{"compound": "AbC BaC-stacked ZrSSe on ZrSe2, with ZrSSe ordered S-Zr-Se from the bottom", "system": "registry given bottom first, anions in caps, strained to a shared lattice constant a", "method": "rev-vdW-DF2", "remark": "not checked against measurements", "electrostatic potential difference (vacuum above minus vacuum below) [mV]": -90.8, "interlayer shear mode of rigid layers [cm^-1]": 13.7, "rigid-layer LBM frequency [cm^-1]": 33.9}
{"compound": "bilayer of α-In2Se3-type Ga2Te3 (fourfold side down) in AbBcA CaAbC stacking", "system": "registry given bottom first, anions in caps", "method": "optB86b-vdW", "remark": "not checked against measurements; rough, as the gap is nearly or fully closed; a layer's own planes slip at some shifts, so it may keep its form only by symmetry", "electrostatic potential difference (vacuum above minus vacuum below) [mV]": -829.2, "interlayer shear mode of rigid layers [cm^-1]": 11.4, "rigid-layer LBM frequency [cm^-1]": 20.2}
{"compound": "Janus MoSSe homobilayer with atomic sequence Se-Mo-S-S-Mo-Se and stacking sequence AbA BcB from bottom to top", "system": "biaxial strain ε = +2%, site order: bottom to top, uppercase = anion", "method": "optB86b-vdW", "remark": "not checked against measurements", "electrostatic potential difference (vacuum above minus vacuum below) [mV]": -76.7, "interlayer shear mode of rigid layers [cm^-1]": 20.2, "rigid-layer LBM frequency [cm^-1]": 33.6, "E_VB(K) − E_(VB−1)(K) [meV]": 80, "mean on-site electrostatic potential of the top layer with respect to that of the bottom layer [mV]": -75.4}
{"compound": "parallel bilayer of GaSe-type InS in AbbA BccB stacking", "system": "registry given bottom first, anions in caps", "method": "r2SCAN+rVV10", "remark": "not checked against measurements", "electrostatic potential difference (vacuum above minus vacuum below) [mV]": 17.1, "mean on-site electrostatic potential of the top layer with respect to that of the bottom layer [mV]": 16.4, "bottom-to-top interlayer electron transfer Δn [×10¹² cm⁻²]": -0.01}
{"compound": "an antiparallel bilayer of GaSe-type InS on ZrSe2 midway between AbC AccA and AbC BaaB stacking", "system": "sites lettered from the bottom, anions in capitals, strained to a common lattice", "method": "rev-vdW-DF2", "remark": "not checked against measurements", "electrostatic potential difference (vacuum above minus vacuum below) [mV]": -25.9}
{"compound": "vertically stacked bilayer of HfSSe over HfSe2 (HfSSe ordered Se-Hf-S from below) at the midway point between AbC AbC and AbC BcA stacking", "system": "registry given bottom first, anions in caps, strained to a shared lattice constant a", "method": "rev-vdW-DF2", "remark": "not checked against measurements", "electrostatic potential difference (vacuum above minus vacuum below) [mV]": 39.2}
{"compound": "ZrSSe on ZrS2 with the Se plane at the interface (Se-Zr-S upward), AbC AbC stacking", "system": "registry given bottom first, anions in caps, strained to a shared lattice constant a", "method": "rev-vdW-DF2", "remark": "not checked against measurements", "electrostatic potential difference (vacuum above minus vacuum below) [mV]": 16.8, "interlayer shear mode of rigid layers [cm^-1]": 20.9, "rigid-layer LBM frequency [cm^-1]": 39.4}
{"compound": "AbC BaC-stacked SnSSe on SnS2, with SnSSe ordered S-Sn-Se from the bottom", "system": "registry given bottom first, anions in caps, strained to a shared lattice constant a", "method": "optB86b-vdW", "remark": "not checked against measurements", "electrostatic potential difference (vacuum above minus vacuum below) [mV]": 305.6, "interlayer shear mode of rigid layers [cm^-1]": 20.1, "rigid-layer LBM frequency [cm^-1]": 30.9}
{"compound": "a bilayer of GaSe-type Ga2SSe (S-Ga-Ga-Se from the bottom) on GaS in AbbA AccA stacking", "system": "sites lettered from the bottom, anions in capitals, strained to a common lattice", "method": "optB86b-vdW", "remark": "not checked against measurements", "electrostatic potential difference (vacuum above minus vacuum below) [mV]": 250.6}
{"compound": "bilayer of GaSe-type Ga2SeTe (Te-Ga-Ga-Se from the bottom) on SnSe2 in AbC AccA stacking", "system": "registry given bottom first, anions in caps, strained to a shared lattice constant a", "method": "optB86b-vdW", "remark": "not checked against measurements; rough, as the gap is nearly or fully closed", "electrostatic potential difference (vacuum above minus vacuum below) [mV]": 71.7, "interlayer shear mode of rigid layers [cm^-1]": 15.9, "rigid-layer LBM frequency [cm^-1]": 25.3}
{"compound": "an antiparallel bilayer of CdCl2 on ZrSe2 in AbC CbA stacking", "system": "sites lettered from the bottom, anions in capitals, strained to a common lattice", "method": "optB86b-vdW", "remark": "not checked against measurements", "electrostatic potential difference (vacuum above minus vacuum below) [mV]": 90.9}
{"compound": "PtSSe on PtSe2 with the Se plane at the interface (Se-Pt-S upward), AbC AbC stacking", "system": "registry given bottom first, anions in caps, strained to a shared lattice constant a", "method": "optB86b-vdW", "remark": "not checked against measurements", "electrostatic potential difference (vacuum above minus vacuum below) [mV]": -688.4, "interlayer shear mode of rigid layers [cm^-1]": 23.5, "rigid-layer LBM frequency [cm^-1]": 23.6}